dissociation of adsorbed SiBr2I into SiBr2* and I* on Si-terminated Mo5Si3(110) / harmonic transition-state theory on optB88-vdW//rev-vdW-DF2 (remark: the same calculation in rev-vdW-DF2 missed its lab check on barriers; further bonds break past the saddle) / log10 kf(200 °C) in s⁻¹: 11.1 / log10 kf(300 °C) in s⁻¹: 11.4 / log10 kf(400 °C) in s⁻¹: 11.6 / log10 kb (s⁻¹ per site, unit coverages) at 300 °C: 1.8
the reaction Ru(cymene)(tmm)* + O* → Ru(tmm)* + cyclo[C(CH(CH3)2)CH(O)CHC(CH3)CHCH]* on Ru(0001) precovered with 7.5 O per nm², 1.59 nm² cell, cymene: p-cymene, tmm: trimethylenemethane / harmonic transition-state theory on RPBE//rev-vdW-DF2 (remark: only an estimate, as no saddle converged; may be too fast, as any rise to the separated fragments isn't counted) / log10 k_fwd (s⁻¹ per site, unit coverages) at 200 °C: -26.4 / log10 k_fwd (s⁻¹ per site, unit coverages) at 300 °C: -19.6 / log10 k_fwd (s⁻¹ per site, unit coverages) at 400 °C: -14.7
reaction Al(C2H5)2(Cp)* → Al(C2H5)(Cp)* + C2H5* on Al/Cu-terminated η2-CuAl(001) (axes b < c < a) / harmonic transition-state theory on rev-vdW-DF2 (remark: this method missed its lab check on barriers; an adsorbate's ring lies on the surface, and has nearly left its metal) / log10 kf(200 °C) in s⁻¹: 11.6 / log10 kf(300 °C) in s⁻¹: 12.1 / log10 kf(400 °C) in s⁻¹: 12.5
the reaction cyclo[CCHCHCHCH]* → CHCHCHCCH* on Al-terminated NiAl(100) / harmonic transition-state theory on RPBE//rev-vdW-DF2 / log10 kf(200 °C) in s⁻¹: -2.4 / log10 kf(300 °C) in s⁻¹: 0.3 / log10 kf(400 °C) in s⁻¹: 2.2 / log10 of the reverse rate constant in s⁻¹ at 300 °C: -2.6
reaction CH3OH* → CH3* + OH* on Ir(111) precovered with 1.9 hfac per nm², 1.61 nm² cell, hfac: hexafluoroacetylacetonate / harmonic transition-state theory on optB88-vdW//rev-vdW-DF2 (remark: the same calculation in rev-vdW-DF2 missed its lab check on clean surfaces' barriers) / log10 kf(200 °C) in s⁻¹: -8.8 / log10 kf(300 °C) in s⁻¹: -5.0 / log10 kf(400 °C) in s⁻¹: -2.3 / log10 of the reactive sticking coefficient at 300 °C, neglecting site blocking by the layer: -13.8
SiI4* → SiI3* + I* on Co/Si-terminated CoSi2(110) / harmonic transition-state theory on optB88-vdW//rev-vdW-DF2 (remark: the same calculation in rev-vdW-DF2 missed its lab check on barriers) / log10 kf(200 °C) in s⁻¹: 12.1 / log10 kf(300 °C) in s⁻¹: 12.2 / log10 kf(400 °C) in s⁻¹: 12.3 / log10 kb (s⁻¹ per site, unit coverages) at 300 °C: -0.1 / log10 of the reaction probability per gas-surface collision at 300 °C: 0.0
the reaction Al(C2H5)2Cl* → Al(C2H5)Cl* + C2H5* on Al/Cu-terminated θ-CuAl2(101) / harmonic transition-state theory on RPBE//rev-vdW-DF2 (remark: the saddle is mainly another motion than the bond's breaking) / log10 kf(200 °C) in s⁻¹: 6.9 / log10 kf(300 °C) in s⁻¹: 7.8 / log10 kf(400 °C) in s⁻¹: 8.5 / log10 kb (s⁻¹ per site, unit coverages) at 300 °C: 6.9 / log10 of the reaction probability per gas-surface collision at 300 °C: -6.3
Hf(NH3)Br* → Hf(NH3)* + Br* on Hf/N-terminated HfN(100) / harmonic transition-state theory on r²SCAN+rVV10//rev-vdW-DF2 (remark: the same calculation in rev-vdW-DF2 missed its lab check on barriers) / log10 kf(200 °C) in s⁻¹: 6.9 / log10 kf(300 °C) in s⁻¹: 7.8 / log10 kf(400 °C) in s⁻¹: 8.4
the reaction SiHCl3* → SiHCl2* + Cl* on Ni-terminated δ-Ni2Si(100) (axes b < a < c) precovered with 13.4 Si per nm², 1.05 nm² cell / harmonic transition-state theory on optB88-vdW//rev-vdW-DF2 (remark: the same calculation in rev-vdW-DF2 missed its lab check on clean surfaces' barriers) / log10 kf(200 °C) in s⁻¹: 6.5 / log10 kf(300 °C) in s⁻¹: 7.5 / log10 kf(400 °C) in s⁻¹: 8.2 / log10 of the reaction probability per gas-surface collision at 300 °C: -3.7
RuF* → Ru* + F* on the Al,Ru-terminated (110) face of RuAl / harmonic transition-state theory on RPBE//rev-vdW-DF2 (remark: the saddle has no imaginary mode on a rigid slab) / log10 kf(200 °C) in s⁻¹: 6.6 / log10 kf(300 °C) in s⁻¹: 7.6 / log10 kf(400 °C) in s⁻¹: 8.3 / log10 kb (s⁻¹ per site, unit coverages) at 300 °C: 11.9
reaction Rh(MeCp)* + O* → Rh(cyclo[C(CH2)CHCHCHCH])* + OH* on Rh(100) / harmonic transition-state theory on rev-vdW-DF2 (remark: this method missed its lab check on barriers; a ligand is bound by another atom than usual; an adsorbate's ring lies on the surface, and has nearly left its metal; the barrier may be far too high, as the path may not begin at the reactant's lowest pose) / log10 k_fwd (s⁻¹ per site, unit coverages) at 200 °C: 1.8 / log10 k_fwd (s⁻¹ per site, unit coverages) at 300 °C: 3.6 / log10 k_fwd (s⁻¹ per site, unit coverages) at 400 °C: 4.9
reaction MoCp2Cl2* → MoCp2Cl* + Cl* on Mo(110) precovered with 11.4 H per nm², 1.75 nm² cell / harmonic transition-state theory on r²SCAN+rVV10//rev-vdW-DF2 (remark: the same calculation in rev-vdW-DF2 missed its lab check on clean surfaces' barriers; an adsorbed state may be short-lived; may be too fast, as any rise to the separated fragments isn't counted) / log10 kf(200 °C) in s⁻¹: 13.0 / log10 kf(300 °C) in s⁻¹: 13.1 / log10 kf(400 °C) in s⁻¹: 13.1
Mo(NH2)(PF3)2* → Mo(NH2)(PF3)* + PF3* on the Mo/N-terminated β-Mo2N(001) surface / harmonic transition-state theory on optB88-vdW//rev-vdW-DF2 (remark: the same calculation in rev-vdW-DF2 missed its lab check on barriers; an earlier saddle may be higher; only an estimate, as no saddle converged) / log10 kf(200 °C) in s⁻¹: 11.5 / log10 kf(300 °C) in s⁻¹: 11.9 / log10 kf(400 °C) in s⁻¹: 12.2 / log10 kb (s⁻¹ per site, unit coverages) at 300 °C: 11.2
reaction Ti(CH3NCH2)(N(CH3)2)3* → Ti(N(CH3)2)3* + CH3NCH2* on Si/Ti-terminated C54-TiSi2(131) (axes a < b < c) / harmonic transition-state theory on optB88-vdW//rev-vdW-DF2 (remark: the same calculation in rev-vdW-DF2 missed its lab check on barriers) / log10 kf(200 °C) in s⁻¹: 9.8 / log10 kf(300 °C) in s⁻¹: 10.4 / log10 kf(400 °C) in s⁻¹: 10.8 / log10 kb (s⁻¹ per site, unit coverages) at 300 °C: -1.8
the reaction MoF6* + SiI3* → MoF5* + SiFI3* on Mo/Si-terminated tetragonal MoSi2(110) / harmonic transition-state theory on optB88-vdW//rev-vdW-DF2 (remark: the same calculation in rev-vdW-DF2 missed its lab check on barriers; the path may rise further; only an estimate, as no saddle converged) / log10 k_fwd (s⁻¹ per site, unit coverages) at 200 °C: 8.5 / log10 k_fwd (s⁻¹ per site, unit coverages) at 300 °C: 9.3 / log10 k_fwd (s⁻¹ per site, unit coverages) at 400 °C: 9.9 / log10 kb (s⁻¹ per site, unit coverages) at 300 °C: -6.6
dissociation of adsorbed SiI3OCH3 into adsorbed CH3O and SiI3 on Si-terminated ZrSi2(021) (lattice parameters c < a < b) / harmonic transition-state theory on rev-vdW-DF2 (remark: this method missed its lab check on barriers; the path may rise further; only an estimate, as no saddle converged; further bonds break past the saddle) / log10 kf(200 °C) in s⁻¹: 10.5 / log10 kf(300 °C) in s⁻¹: 10.8 / log10 kf(400 °C) in s⁻¹: 11.0 / log10 kb (s⁻¹ per site, unit coverages) at 300 °C: -2.1 / log10 of the reaction probability per gas-surface collision at 300 °C: -0.3